DFT results

Crystal	Case	Functional	Stress along the loading direction at 0% strain [GPa]	Stress along the loading direction at 3% strain [GPa]	Stress along the loading direction at 6% strain [GPa]	Stress along the loading direction at 9% strain [GPa]	Stress along the loading direction at 12% strain [GPa]	Stress along the loading direction at 15% strain [GPa]
fcc Cu Σ5(310)[001] symmetric tilt grain boundary with substitutional Ta	one tantalum atom for every 0.20 nm² of grain boundary, elongated normal to it at 0 K with transverse dimensions constrained, 40-site bicrystal of least width 3.6 Å, boundaries separated by 12 Å, strain based on the clean bicrystal's length, positive values tensile	RPBE	-0.6	3.8	7.7	10.8	13.2	14.8